First-principles data

According to r²SCAN, MgNa₂GeS₄ (I4̄2m, tetragonal) has a theoretical bandgap of 2.97 eV.
According to HSE06+D3, TiZr₂S₃Se₃ (R3, rhombohedral) (+0.5% axial strain in the [112̄0] direction) has a theoretical bandgap of 0.95 eV.
According to r²SCAN+rVV10, hafnium ditelluride (P6₃mc, hexagonal) has a theoretical bandgap of 0.00 eV.
At the HSE06@PBE level, Cd2As3I (C2/c) (+2% biaxial strain in the (010) plane, other dimensions held) shows a theoretical bandgap of 1.26 eV.
At the HSE06 level, Al₃In₅P₄Sb₄ (R3m, rhombohedral) (+0.8% isotropic strain within the (0001) plane) shows a theoretical bandgap of 0.22 eV.
At the HSE06 level, ScPt2Al (Fm-3m) shows a theoretical bandgap of 0.00 eV.
At the r²SCAN level, HfTiO4 (P-421m) (-0.5% biaxial strain in the (001) plane) shows a theoretical bandgap of 2.70 eV. In the lab, HfTiO4 (orthorhombic, Pbcn) shows an optical gap of 3.42 eV (film, annealed, indirect allowed transition, XPS Hf:Ti 0.38:0.62, optical absorption).
At the GW (G0W0 from PBE) level, calcium tellurate (I4₁/a, tetragonal) shows a theoretical bandgap of 4.17 eV.
At the r²SCAN level, Ag2AlInSTe3 (P1) shows a theoretical bandgap of 1.11 eV.
At the GFN1-xTB (tight binding) level, Si2C3 (Imma) (+0.8% biaxial strain in the (010) plane) shows a theoretical bandgap of 0.00 eV.
At the HSE12s+SOC level, Ag₄SrGe₃ (P4/mmm, tetragonal) (lattice fixed to that of SrZn₄Ge₃) shows a theoretical bandgap of 0.00 eV.
According to HSE06+D3(BJ), Ti₂SSeTe₂ (R3m, rhombohedral) has a theoretical bandgap of 0.75 eV.
At the HSE06 level, Ta2VSnSe8 (P3m1) (-2% uniaxial strain along [11-20]) shows a theoretical bandgap of 0.00 eV.
According to LDA, NbGe2 (I4/mmm) (+1.5% biaxial strain in the (001) plane, other dimensions held) has a theoretical bandgap of 0.00 eV. Measurements on unstrained NbGe2 (phase not stated) find a band gap of 0 eV (metallic, no gap).
At the HISS level, Ga₃Cr (I4/mmm, tetragonal) (remark: not the ground state) shows a theoretical bandgap of 0.00 eV.
At the r²SCAN level, KMoOsO6 (P312) shows a theoretical bandgap of 0.25 eV.
According to HSE06, SnCN2 (P63/mmc) (remark: doubtful) has a theoretical bandgap of 0.47 eV.
According to HSE06, niobium diphosphide (C2/m, monoclinic) (+3% isotropic strain within the (001) plane) has a theoretical bandgap of 0.00 eV.
According to PBE0, MgSn2PbTe4 (P2/m) has a theoretical bandgap of 0.85 eV.
According to CAM-B3LYP, Sn₂ZrS₄Se₂ (Cm, monoclinic) (+0.8% axial strain in the [010] direction) has a theoretical bandgap of 3.87 eV.
At the HSE06+D3(BJ) level, C₁₄H₁₄Cl₂N₂OZn (P1̄, triclinic) (2 GPa) shows a theoretical bandgap of 2.64 eV.
At the SCAN level, Y₂BaN₂ (I4/mmm, tetragonal) shows a theoretical bandgap of 0.00 eV.
According to r²SCAN+D3(BJ), PtNbSSe₃ (P3m1, trigonal) has a theoretical bandgap of 0.00 eV.
At the HISS+SOC level, GaAgZr (P6₃/mmc, hexagonal) shows a theoretical bandgap of 0.00 eV.